formula  system  method  result
aqueous [CeF4(H2O)4]  dodecahedral, singlet  ωB97M-V/SMD//B3LYP-D4 with no outer waters  IAO charge on Ce 1.35 e; mean IAO ligand charge ⟨q(F)⟩ -0.49 e; average IAO charge per water ligand 0.16 e; net atomic charge of the most positive H from IAO population analysis 0.427 e
aqueous-phase [CeCl(H2O)7]2+  dodecahedral, doublet  ωB97M-V/SMD//B3LYP-D4 with no outer waters  IAO charge on Ce 1.43 e; intrinsic atomic orbital (IAO) partial charge of the Cl ligand -0.62 e; average IAO charge per water ligand 0.17 e; net atomic charge of the most positive H from IAO population analysis 0.432 e; spin population on Ce 1.01